First-principles data

Compound, Symmetry, Functional, Remark, Result
monoclinic Cr₂Ag₂SiS₆, "C2/m, monoclinic", WC, not the ground state; doubtful: the gap is so narrow that the bands may be inverted, electron effective mass 0.50 m_0
orthorhombic GaAl₂InAs₂P₂, "Pmm2, orthorhombic", hybrid DFT (HSE06), -, ΔH_mix relative to InGa₃As₂P₂ (Pmm2) and InAl₃As₂P₂ (Pmm2) 0.231 meV atom⁻¹